Calculated properties

* amorphous InGaZnO4 with 6.9 OH per nm², tetrakis(dimethylamido)hafnium adsorbed on a full inhibitor layer of (dimethylamino)trimethylsilane (bound by SiMe3(NMe2) + H* → SiC3H9* + C2H7N; 3.4 per nm²), 1.16 nm² cell, gas at 10 Pa: transition-state theory on r²SCAN+rVV10 (remark: not checked against measurements; one patch of a glass that a learned potential made; the slab has a lower form; with estimated vibrations) log10 of the equilibrium fractional coverage of the molecular (non-dissociated) precursor state at 250 °C, ignoring its reactions -10.2
* a-SiO2 (4.1 OH/nm²), MoO2Cl2 adsorbed on a full inhibitor layer of butyltrihydroxysilane (bound by Si(nBu)(OH)3 + H* → SiC4H11O2* + H2O; 2.8 per nm²), at a gas pressure of 10 Pa, in a 1.45 nm² simulation cell: transition-state theory on r²SCAN+rVV10 (remark: not checked against measurements; one patch of a glass that a learned potential made; the slab has a lower form; with estimated vibrations) log10 of the equilibrium fractional coverage of the molecular (non-dissociated) precursor state at 400 °C, ignoring its reactions -6.1
* a-HfO2 substrate with 6.7 OH per nm² after the Ru(DMBD)(CO)3 precursor has reacted to give surface-bound Ru(DMBD)(CO)2 and free CO, reaction Ru(dmbd)(CO)2* + H2 → Ru(dmbd)(CO)(H2)* + CO, 1.19 nm² periodic slab model: ωB97M-V//r²SCAN+rVV10 (remark: not checked against measurements; one patch of a glass that a learned potential made; the precursor's own reaction is doubtful) ΔE_rxn (separated reactants → adsorbed products) 0.79 eV, reaction energy from the separated reactants to the separated products 0.98 eV, desorption energy E_des of the gas-phase product 0.20 eV
* HNMe2 adsorbed on Si(111), with one Cl on each top Si atom, associative (non-dissociative) adsorption at 0.87 nm⁻²: RPBE-D3//r²SCAN+rVV10 (remark: not checked against measurements) adsorption energy (negative if bound) -0.25 eV
* Ru (0001), bare, reaction Hf(NMe2)4 → Hf(NMe2)3* + NMe2* (Hf(NMe2)4 = tetrakis(dimethylamido)hafnium) at a full inhibitor layer of chlorotrimethylsilane (bound by SiMe3Cl → SiC3H8Cl* + ½ H2; 1.9 per nm²), at a gas pressure of 10 Pa, in a 1.57 nm² simulation cell: transition-state theory on r²SCAN+rVV10 (remark: not checked against measurements; an unconfirmed saddle; other bonds change too; the inhibitors move aside, over an unknown barrier; the product can fall back, so it assumes a further step that takes 1 s; with estimated vibrations) log₁₀ of the net reaction rate per surface site (s⁻¹) at 150 °C, side reactions ignored 4.1, log₁₀ of the net reaction rate per surface site (s⁻¹) at 250 °C, side reactions ignored 3.6, log₁₀ of the net reaction rate per surface site (s⁻¹) at 350 °C, side reactions ignored -0.1
* reaction MoO2Cl2* + Zn* → MoO2Cl* + ZnCl* on the Mo(110) surface: harmonic transition-state theory on rev-vdW-DF2 (remark: this method missed its lab check on barriers; only an estimate, as no saddle converged) base-10 logarithm of the per-site forward rate constant in s⁻¹ at 200 °C and unit coverages 4.8, base-10 logarithm of the per-site forward rate constant in s⁻¹ at 300 °C and unit coverages 6.2, base-10 logarithm of the per-site forward rate constant in s⁻¹ at 400 °C and unit coverages 7.2, lg(k_rev/s⁻¹) at 300 °C, site-normalised, unit coverages 7.9